Calculated properties

We ran DFT (LDA) on wurtzite AlN with Mg on 16.7% of the cation sites and Zr on 16.7% of the cation sites ((0001) film at -2% biaxial strain, one quasi-random Al32Mg8Zr8N48 cell) (remark: the same calculation in r2SCAN+rVV10 missed its lab check) and found that its electromechanical coupling kt² is 11.6 %.